Computed values

[RPA@PBEsol//r²SCAN+rVV10] initially bare α-quartz SiO2(0001), closed by siloxane bridges, after replacing 4.9 O per nm² by 2 Cl each, reaction O(surface) + 2 HCl(g) → 2 Cl(surface) + H2O(g), 1.44 nm² cell (remark: not checked against measurements; a rebuilt layer, which a real surface needn't reach): coverage-averaged reaction energy, 0 → this coverage = -0.14 eV
[HSE06//r²SCAN+rVV10] diamond(111), with one H on each top C atom, after adsorbing 18.3 O per nm², reaction O(g) → O(surface), 0.88 nm² cell (remark: r2SCAN+rVV10 missed its lab check on metals): coverage-averaged reaction energy, 0 → this coverage = -4.08 eV
[RPBE//r²SCAN+rVV10] SrTiO₃(001) (tetragonal, TiO₂-terminated), starting from the bare surface, with 5.0 O per square nanometre exchanged for 2 F apiece, reaction O(surface) + F2(g) → 2 F(surface) + 1/2 O2(g), 1.21 nm² cell (remark: not checked against measurements; a rebuilt layer, which a real surface needn't reach; the slab may be too thin): coverage-averaged reaction energy, 0 → this coverage = -5.05 eV
[r²SCAN+rVV10] initially bare CoSi2(111), ending in a Si-Co-Si trilayer, after adsorbing 8.2 Br per nm², reaction 1/2 Br2(g) → Br(surface), 1.10 nm² cell (remark: not checked against measurements): coverage-averaged reaction energy, 0 → this coverage = -1.96 eV, average reaction energy from 3.6 per nm² to this coverage = -2.01 eV